In4GaN5 (space group I4/m), -1.6% strain applied along the [100] axis / MACE-MPA-0 (machine-learned potential) / strain energy Es: 2.148 meV/atom / uniaxial stress (tension positive): -3.549 GPa
Cu4ZnCdSi2S4Se4 (space group P1), -0.5% strain applied along the [010] axis / MACE-MPA-0 (machine-learned potential) / strain energy Es: 0.107 meV/atom / uniaxial stress (tension positive): -0.325 GPa
GeSi8C (space group R3m), -3% strain applied along the [11-20] axis / SevenNet-l3i5 (machine-learned potential) / strain energy Es: 5.097 meV/atom / uniaxial stress (tension positive): -2.821 GPa
spinel titanium(IV) sulfide, (110)-plane biaxial strain: +2%, cell clamped out of plane / PET-OMAD-S+D3(BJ) (machine-learned potential) / strain energy Es: 5.617 meV/atom / avg. in-plane stress (+ = tension): 2.513 GPa